compound & symmetry & case & method & remark & result \\
\hline
(010) ScInAl2N4 surface & C2/m & 7.6 Å film & HISS & doubtful: it includes the strain energy of another functional's geometry & surface energy γ 2.8 J m-2 \\
ScZr3Sn2 & P-4m2 & neutral Zr vacancy (8-fold site), 24-atom cell, from the pure elements & DFT (PBEsol) & - & formation energy E_f 1.1 eV \\
AcAt3 & - & (0001) film, about 12 Å thick, with Cl for the outermost At & hybrid DFT (HSE06) & - & electron affinity (EA) 2.5 eV \\
BiTeSe4 & P-1 & two-dimensional structure, 2 layers & r²SCAN-L & - & work function φ 5.8 eV \\
HfTiGe2O8 & Imm2 & neutral V_Ge defect (site 1 of 2), 24-atom cell, from the pure elements & DFT (r2SCAN) & - & formation energy E_f 11.2 eV \\
InAlBi2 & I-42d & Sn substituting for In, 1 in 8 & vdW-DF3-opt2 & doubtful: it includes the strain energy of another functional's geometry & substitution energy E_sub 0.3 eV \\
MnPt3Sb8 & R-3 & - & DFT (r2SCAN) & not the ground state & DOS within ~0.4 eV of EF 0.204 states/eV per atom; spin polarization near EF -7.22 %; highest spin moment of any atom 3.244 Bohr magnetons \\
PtNi3O6 & R3 & - & hybrid DFT (HSE06) & - & calculated largest gap near EF 1.470 eV; calculated HOMO-LUMO gap 1.470 eV; highest spin moment of any atom 1.721 Bohr magnetons \\
two-layer pseudowollastonite (monocalcium silicate) & C2/c & Se_Si defect (site 1 of 2), 1 in 6 & MACE-MPA-0 (machine-learned potential) & - & substitution energy E_sub 7.8 eV \\
Y3Pt2Ni & P4/mmm & Cu substituting for Ni, 25% Cu & DFT (r2SCAN) & doubtful: the k-mesh, or the interpolation on it, may be too coarse & DOS within ~0.4 eV of EF 0.593 states/eV per atom \\
LaCoN3 & C2/m & (010) surface, 8.0 Å film & r²SCAN+rVV10 & - & surface energy γ 1.0 J m-2 \\
(110) AuSbTe surface & C2/c & 4.2 Å film & hybrid DFT (HSE06) & - & calculated Eg (direct) 1.125 eV \\
Hf3ZrO8 & C2/m & substitutional vanadium on the Hf site (site 1 of 2), 1 in 12 & DFT (PBEsol) & doubtful & calculated largest gap near EF 1.679 eV \\
La2Fe4AsPN2 & Amm2 & - & DFT (r2SCAN) & - & average nearest-neighbor distance around As (CN = 6) 2.505 angstrom \\
1T-PtSe2 & P-3m1 & Hf substituting for Pt, 1 in 9 & r²SCAN+rVV10 & - & a-axis length 3.687 angstrom; c lattice constant 5.841 angstrom; mean dopant–neighbour distance over the 6 closest atoms 2.663 angstrom; relative change in mean atomic volume 7.630 % \\
Ge2STe & P21/m & (110) surface, 16.4 Å film & HSEsol+SOC & - & ionization potential 5.1 eV \\
Np2NSb & R-3m & - & MACE-MPA-0 (machine-learned potential) & - & B0 84 GPa \\
Sr2FeNiO6 & Fm-3m & neutral O vacancy, 40-atom cell & r²SCAN+rVV10 & - & highest spin moment of any atom 2.939 Bohr magnetons \\
(001) LaAl3O6 surface & C2/c & 5.4 Å film & PBEsol+D3(BJ) & doubtful: it includes the strain energy of another functional's geometry & surface energy γ 1.7 J m-2 \\
PtPdTe2Se2 & Pc & (010) surface, 6.5 Å film & optPBE-vdW & - & ionization potential 5.2 eV \\
ZrNiAuAl & P-3m1 & - & EAM (force field) & without LO-TO splitting & ω_max(Γ) 264 cm^-1 \\
Cu2Al3 & P-3m1 & - & HISS & - & DOS within ~0.2 eV of EF 0.181 states/eV per atom \\
TaV2Mn3 & P4/mmm & neutral B_i defect, 24-atom cell & DFT (r2SCAN) & - & largest displacement magnitude among host-lattice atoms 0.247 angstrom \\
(10-10) Sc3Ga4Ge2 surface & P-62m & 17.8 Å film & hybrid DFT (HSE06) & - & work function φ 3.5 eV \\